Simulation summary

1. tetragonal NH6AsO4 [I-42d]: r2SCAN meta-GGA heat of formation -0.9 eV atom⁻¹; vs experiment: formation enthalpy -1059.8 kJ/mol (single crystal, 298.15 K)
2. monazite CePO4: PBE+D3 heat of formation -3.0 eV atom⁻¹; vs experiment: formation enthalpy -3.358 eV/atom (monazite)
3. Bi12TiO20 [I23]: r²SCANh heat of formation -1.4 eV atom⁻¹
4. orthorhombic GaYBa2Te5 [Cmc21]: r2SCAN meta-GGA heat of formation -1.6 eV atom⁻¹